Computed values

| Formula | Symmetry | Theory | Electronic DOS in a window of about ±0.4 eV centered on the Fermi energy [states/eV per atom] |
|---|---|---|---|
| Ge5SnSe4Te2 | Pmm2 | DFT-r2SCAN | 0.288 |